| compound | case | method | remark | initial-state oxygen 1s core-electron binding energy minus its mean value in the film without defects [eV] | O 1s BE shift (initial state only, same atom, defective minus pristine) [eV] |
|---|---|---|---|---|---|
| amorphous InGaZnO4 | O atom (bonded to 1 In, 1 Ga and 1 Zn; 2.42 Å from the defect) at interstitial H (charge +1; as a hydroxyl; nearest metals Ga at 2.6 Å, In at 2.6 Å, Zn at 2.6 Å, Zn at 2.9 Å and Ga at 3.2 Å) | DFT-r2SCAN | not checked against measurements; a learned potential made the glass; includes a lasting rearrangement of the glass; without the cell's charged background, about 0.2 eV higher per unit of positive charge; with the core hole its sign may differ | -0.21 | -0.09 |